DFT results

Within DFT-PBE, reidite (ZrSiO4) (space group I41/a) is found to have an enthalpy of formation of -3.03 eV/atom. As measured, ZrSiO4 (phase not stated) has a formation enthalpy of -2034.7 kJ/mol (298 K).

Bi2 Po3 (space group R-3m) was studied in rev-vdW-DF2, where its enthalpy of formation equals -0.13 eV/atom.

Cu3 F14 Mn4 (space group P3) was studied in DFT (r2SCAN), where its enthalpy of formation equals -2.40 eV/atom.

Cs2 Ni1 O3 (space group C2/m) was studied in r2SCAN+U, where its enthalpy of formation equals -1.12 eV/atom.

magnesium cobalt sulfide (space group R-3m) was studied in DFT (r2SCAN), where its enthalpy of formation equals -0.62 eV/atom.

Within r2SCAN+U, Mg1 O3 V2 (space group P6<sub>3</sub>/mcm) is found to have an enthalpy of formation of -2.36 eV/atom.

Within r2SCAN+rVV10, potassium tetrafluoroferrate(III) (space group Cmcm) is found to have an enthalpy of formation of -2.85 eV/atom.

Cs2 F6 Po1 (space group Cmcm) was studied in hybrid DFT (HSE06), where its enthalpy of formation equals -2.59 eV/atom.

C14 Laves phase DyMg<sub>2</sub> was studied in DFT-PBE, where its enthalpy of formation equals -0.07 eV/atom.

Rb5Lu(O2)4 (space group I222) was studied in DFT (r2SCAN), where its enthalpy of formation equals -1.44 eV/atom.

actinium oxychloride (space group P4/nmm) was studied in hybrid DFT (HSE06), where its enthalpy of formation equals -3.32 eV/atom.

In1 O3 Ta1 (space group Fd-3m) was studied in DFT (r2SCAN), where its enthalpy of formation equals -2.44 eV/atom.